DFT results

Calculations on the (010) facet of AlV2O6F·2H2O (space group C2/m) with r2SCAN+rVV10 yield a surface formation energy of 0.68 J m⁻². Calculations on the (111) facet of cubic Laves phase ScCo2 with r2SCAN yield a surface formation energy of 2.01 J m⁻².